Computed values

At the PBEsol+DMFT level, BiTiF6 (R-3) shows a largest long-lived d-shell local moment in the paramagnetic state of 0.981 Bohr magnetons and a largest instantaneous d-shell moment m_inst of 1.207 Bohr magnetons. At the evGW@r²SCAN level, W2CrSe4Te2 (P3m1) (+1.5% biaxial strain in the (0001) plane) shows a calculated VBM–CBM gap of 0.5 eV. At the r2SCAN level, NaYCo4O8 (F-43m) shows a formation energy per atom of -1.8 eV atom⁻¹. At the PBEsol level, MnPtNiGa (F-43m) shows a calculated VBM–CBM gap of 0.0 eV. According to rSCAN, potassium hydrogen sulfide (KHS) (Pmm2) (remark: doubtful) has a harmonic average of the effective mass of holes over crystal directions of 0.990 m_0. According to OFR2, RbTiBr3 (P63/mmc) (-2.4% biaxial strain in the (11-20) plane) has a density of electronic states g(E) within roughly 0.2 eV on either side of the Fermi level of 0.435 states/eV per atom. At the PBEsol level, MnCr2Co3 (C2/m) shows a Debye temperature derived from elastic moduli of 649.2 K. Measurements on BaZrO3 (Pm-3m) find a static permittivity of 40 (ceramic, at 7 GHz). According to PBEsol, cubic BaZrO3 (Pm-3m) has a low-frequency dielectric constant of 75. According to r2SCAN, Sr3Pb3N2Bi2 (P-3m1) has an atomic volume of 28 Å3/atom. At the MACE-MPA-0 (machine-learned potential) level, V4C2AsSe (P-6m2) shows an atomic volume of 12 Å3/atom. According to SevenNet-0 (machine-learned potential), Rb3NaAu2Sb2 (Pm) (remark: doubtful: it relaxed to a cell whose proportions differ from the given one's by over 8%) has an atomic volume of 36 Å3/atom. According to PBEsol, V4CdO10 (Amm2) (+1.5% uniaxial deformation along [001]) has a magnetic moment per atom of 0.1 μ_B/atom.